Simulation summary

Within r²SCAN, interstitial H in a non-crystalline In-Ga-Zn mixed oxide (In:Ga:Zn = 1:2:1 by moles of metal) (171-atom sample no. 4) (remark: a learned potential made the glass; the activation energy is too high, to judge by measurements) is found to have a minimax barrier for long-range diffusion starting at the lowest-energy site, charge state +1 of 1.56 eV.
O vacancy in amorphous In–Zn–O with a cation ratio In:Zn of 1:5 (150-atom sample no. 4) was studied in HISS (remark: a learned potential made the glass; not checked against measurements; the highest saddle's energy is only estimated), where its minimax barrier for long-range diffusion starting at the lowest-energy site, charge state +2 equals 1.23 eV.
V_O defect in amorphous In-Ga-Zn oxide, In/Ga/Zn = 4/2/3 (168-atom sample no. 3) was studied in r²SCAN (remark: a learned potential made the glass; not checked against measurements; corrected for the glass's own relaxation), where its minimax barrier for long-range diffusion starting at the lowest-energy site, charge state +2 equals 1.52 eV.
O vacancy in amorphous In–Zn–O with a cation ratio In:Zn of 2:1 (mean over samples) was studied in DD-PBE0 (remark: a learned potential made the glass; not checked against measurements), where its minimax barrier for long-range diffusion starting at the lowest-energy site, charge state +2 equals 1.15 eV.